1. initially adsorbate-free Cu(111) slab with Cl added at an areal density of 4.6 nm⁻², recoil ejection of Cl from the surface, primary knock-on atom Cl in the topmost position, 3 Cl–Cu bonds to the slab, directed along the normal toward vacuum, 0.66 nm² cell, 0 K: r2SCAN mean length of its Cl-Cu bonds to the surface (before the kick) 2.37 Å, pre-recoil Bader charge Q_B of the Cl that receives the kick -0.52 e, mean Bader charge on the bonded Cu neighbors before the kick 0.14 e